r2SCAN+D4 predicts that Ga2SeS (P-3m1) has a volume of 23.1 Å³/atom.
DFT (r2SCAN) predicts that the (114) surface of Au<sub>4</sub>Ge<sub>4</sub>La<sub>3</sub> (Immm, no. 71) (remark: on (114), nearest to Au and Ge) has a barrier to splitting gaseous H2 in r2SCAN of 0.01 eV, a barrier to splitting adsorbed H2 in r2SCAN of 0.16 eV, a transition-state energy for splitting H2 in r2SCAN of 0.01 eV and an energy of H2's fragments side by side in r2SCAN of -0.28 eV.
PBEsol gives Si: the Si(001) surface with 1 P and 1 H added, structure 26a364 an energy from the start of -1.38 eV.
r2SCAN predicts that Cu<sub>2</sub>O with 10^18.5 sodium dopant atoms per cubic centimetre, synthesized at 1100 °C with the anion share set to 1 has an acceptor level of 0.145 eV.